First-principles data

According to hybrid DFT (HSE06), hexagonal V2SiC (space group P63/mmc, #194) has a calculated band gap of 0.00 eV.
According to DFT (r2SCAN), orthorhombic Cu7Ni5 (space group Cmmm, #65) has a calculated band gap of 0.00 eV.
At the DD-r²SCANH with spin-orbit coupling level, triclinic Ta2In5La5Sr4O24 (space group P-1, #2) shows a calculated band gap of 5.32 eV.
According to hybrid DFT (HSE06), Ca5La6PdGa18O6S36 (space group P1) has a calculated band gap of 2.46 eV.